At the MACE-MPA-0 (machine-learned potential) level, CuAuAg3 in C2/c shows an E_form of 0.02 eV/atom.

According to DFT-HSE06, LaY3Si4 in Cm has an E_form of -0.87 eV/atom.

According to DFT-r2SCAN, TiMoSi in P-62m has an E_form of -0.61 eV/atom.

At the DFT-HSE06 level, Ag2PdF4 in P21/c (remark: doubtful: it includes the strain energy of another functional's geometry) shows an E_form of -1.24 eV/atom.